First-principles data

Within G₀W₀@r²SCAN, plus r²SCAN's shift by spin-orbit coupling, monoclinic barium zinc vanadium oxide Ba2ZnV2O8 (space group No. 14) (structure relaxed at the r²SCAN level) is found to have a calculated direct band gap of 5.73 eV.